Simulation summary

| Compound | Space group | System | Method | Remark | Substitution energy [eV] |
|---|---|---|---|---|---|
| PtTe2 | P-3m1 | As substituting for Te, 1 in 18 | PBE+D3(BJ) | - | 0.24 |
| trigonal ordered WS1.5Se0.5 | No. 156 | nitrogen-on-sulfur substitution (site 3 of 3), 1 out of 12 | r²SCAN+D3(BJ)-ATM | - | 1.69 |
| 2H-molybdenum(IV) sulfide | No. 194 | scandium-on-molybdenum substitution, +0.75% biaxial strain in the (0001) plane, 1/8 doping | PET-OMat-S+D3(BJ) (machine-learned potential) | - | 0.14 |
| rhombohedral GeSb2Se2Te2 | No. 160 | gallium-on-germanium substitution, 1 out of 4 | DFT (LDA) | doubtful: it includes the strain energy of another functional's geometry | -0.10 |
| Ta6In5 | P63/mmc | Pb substituting for In (next to 9 Ta), 1 in 20 | r²SCAN+rVV10 | doubtful: it includes the strain energy of another functional's geometry | 0.64 |
| TiSiC2 | P3m1 | Al substituting for Ti, 1 in 9 | DFT-PBE | - | 1.44 |
| tetragonal IrCuAl4 | No. 97 | gallium-on-aluminum substitution, 1 out of 16 | PET-OMat-S (machine-learned potential) | - | 0.30 |
| monoclinic LaYNb2O8 | No. 5 | rhenium-on-niobium substitution (site 2 of 2), 1 out of 4 | DFT-PBEsol | doubtful | 5.28 |
| rhombohedral ordered Ge0.3Si0.7 | No. 160 | phosphorus-on-germanium substitution (site 2 of 3), 1 out of 9 | DFT-PBEsol | doubtful: it includes the strain energy of another functional's geometry | 0.23 |
| BAl3P2As2 | P3m1 | Pb substituting for B, 1 in 4 | DFT-PBEsol | - | -0.19 |
| trigonal ordered W0.5Mo0.5C | No. 164 | boron-on-carbon substitution, 1 out of 18 | DFT-PBE | doubtful: it includes the strain energy of another functional's geometry | 0.21 |
| rhombohedral ScZnAlO4 | No. 160 | copper-on-zinc substitution, -3% biaxial strain in the (0001) plane (indexed on the ordered cell), 1 in 4 | DFT-PBEsol | - | 2.58 |